Simulation summary

- a-InGaZnO₄ at a low density of 5.53 g/cm³, O atom (neighbours Ga at 1.83 Å (which has 4 O), Ga at 1.89 Å (4 O), In at 2.20 Å (6 O)), defect-free, melt-quenched sample 5: r2SCAN ΔSCF (remark: not checked against measurements; a learned potential made the glass) O 1s core-level binding energy shift relative to the O average in the defect-free film 0.09 eV